Calculated properties

Compound & System & Functional & Remark & Log10 of the net rate per site in s⁻¹, ignoring competing reactions (150 °C) & Log10 of the net rate per site in s⁻¹, ignoring competing reactions (250 °C) & Log10 of the net rate per site in s⁻¹, ignoring competing reactions (350 °C) \\
\hline
methylated amorphous SiO2 (a model of SiOCH), with 2.8 Si-CH3 and 1.4 OH per nm² & reaction C-H* + RuO4 → C-(RuO4·H)* at a full inhibitor layer of HCOOH (bound by HCOOH + OH* → CHO2* + H2O; 1.4 per nm²), less one molecule per cell,, 1.45 nm² cell, gas at 10 Pa & transition-state theory on HSE06-D3(BJ)//r²SCAN+rVV10 & not checked against measurements; one patch of a glass that a learned potential made; the product can fall back, so it assumes a further step that takes 1 s; the slab may have a lower form; with estimated vibrations & -7.1 & -5.7 & -4.8 \\